Simulation summary

rev-vdW-DF2 gives N2O(ads) → NO(ads) + N(ads) on Ir(111) at a CO precoverage of 7.8 nm⁻² (1.03 nm² cell) (remark: this method missed its lab check on clean surfaces' barriers; the barrier may be too high, as the path starts above the reactants' lowest state; the layer rearranges into a higher form than its reference, and a lower one may exist) a reverse Ea relative to isolated adsorbed products of 1.54 eV, an ETS relative to the gas-phase reactant of 0.41 eV and a ΔEa,app (covered − clean), with gas-phase reference states of 0.66 eV.
RPBE//rev-vdW-DF2 gives OH(ads) → H(ads) + O(ads) on Ru(10-15) with 8.9 O atoms per nm² preadsorbed (1.35 nm² cell) (remark: the layer rearranges into a higher form than its reference, and a lower one may exist; the barrier may be too high, as the path starts above the reactants' lowest state; the search may have missed a lower arrangement of the layer) a reverse Ea relative to isolated adsorbed products of 0.63 eV.
RPBE//rev-vdW-DF2 gives Si3H8(ads) → SiH3SiH2SiH2(ads) + H(ads) over Cl-precovered (7.2 per nm²) Ru/Si-terminated RuSi(110) of the CsCl type (0.97 nm² cell) (remark: the surface itself rearranges; the layer rearranges into a higher form than its reference, and a lower one may exist; the barrier may be too high, as the path starts above the reactants' lowest state; the saddle has no imaginary mode on a rigid slab; the saddle is mainly another motion than the bond's breaking; the top lies below the separated reactants or products) a reverse Ea relative to isolated adsorbed products of -0.04 eV.
rev-vdW-DF2 predicts that the reaction Si2H6* + Cl* → SiH3SiH2* + HCl* on Si-terminated MnP-type RhSi(011) (axes b < a < c) precovered with 8.8 Cl per nm² (1.58 nm² cell) (remark: this method missed its lab check on clean surfaces' barriers; an adsorbed state may be short-lived; DFT didn't follow the whole path) has a reverse Ea relative to isolated adsorbed products of 1.04 eV.
RPBE//rev-vdW-DF2 gives SiH2Cl2* dissociation to SiHCl2* and H* on the Ni/Si-terminated NiSi(111) surface at a preadsorbed Cl coverage of 6.9 nm⁻² (1.16 nm² cell) (remark: the layer rearranges into a higher form than its reference, and a lower one may exist) a reverse Ea relative to isolated adsorbed products of 0.45 eV.
r²SCAN+rVV10//rev-vdW-DF2 predicts that Si3H8* + I* → SiH3SiH2SiH2* + HI* on Si-terminated NbSi2(10-12) with an I precoverage of 5.2 per nm² (1.53 nm² cell) (remark: the same calculation in rev-vdW-DF2 missed its lab check on clean surfaces' barriers; the layer rearranges into a higher form than its reference, and a lower one may exist; the barrier may be too high, as the path starts above the reactants' lowest state; the surface itself rearranges) has a reverse Ea relative to isolated adsorbed products of 1.46 eV.
r²SCAN+rVV10//rev-vdW-DF2 gives the reaction Mo(PF3)6* → Mo(PF3)5* + PF3* on Mo(110) precovered with 6.8 O per nm² (1.75 nm² cell) (remark: the same calculation in rev-vdW-DF2 missed its lab check on clean surfaces' barriers; a bond is so stretched that an adsorbate may be little more than its pieces) a reverse Ea relative to isolated adsorbed products of 2.91 eV.
RPBE//rev-vdW-DF2 gives SiH2I2(ads) → SiHI2(ads) + H(ads) on WSi2(112) (tetragonal, Si termination, O precoverage 12.9 nm⁻²) (1.24 nm² cell) (remark: the surface itself rearranges; may include a further rebuilding of the surface) a reverse Ea relative to isolated adsorbed products of 1.53 eV and an ETS relative to the gas-phase reactant of 1.67 eV.
r²SCAN+rVV10//rev-vdW-DF2 predicts that the reaction Al(N(CH3)2)* → Al* + N(CH3)2* on Al/Rh-terminated RhAl(110) precovered with 4.0 Cl per nm² (1.01 nm² cell) (remark: the same calculation in rev-vdW-DF2 missed its lab check on clean surfaces' barriers; the layer rearranges into a higher form than its reference, and a lower one may exist; an adsorbed state may be short-lived; the barrier may be too high, as the path starts above the reactants' lowest state) has a reverse Ea relative to isolated adsorbed products of 0.32 eV.
optB88-vdW//rev-vdW-DF2 gives bond scission in CoCl2* yielding CoCl* + Cl* on Si-terminated CoSi2(111) after adsorption of an additional 16.1 Si atoms nm⁻² (1.12 nm² cell) (remark: the same calculation in rev-vdW-DF2 missed its lab check on clean surfaces' barriers) a reverse Ea relative to isolated adsorbed products of 0.99 eV, an ETS relative to the gas-phase reactant of -2.52 eV and a ΔEa,app (covered − clean), with gas-phase reference states of 0.59 eV.
RPBE//rev-vdW-DF2 predicts that SiHCl3* → SiHCl2* + Cl* on Co/Si-terminated CoSi(100) with 3.4 preadsorbed CH2CHCH2 per nm² (1.17 nm² cell) (remark: the layer rearranges into a higher form than its reference, and a lower one may exist; the barrier may be too high, as the path starts above the reactants' lowest state; the barrier may be too low, as DFT didn't follow the whole path) has a reverse Ea relative to isolated adsorbed products of 0.90 eV.
rev-vdW-DF2 gives the reaction HI* → H* + I* on Rh(111) precovered with 1.9 (MeCp) per nm² (1.57 nm² cell) (remark: this method missed its lab check on clean surfaces' barriers; the saddle is mainly another motion than the bond's breaking) a reverse Ea relative to isolated adsorbed products of 2.07 eV.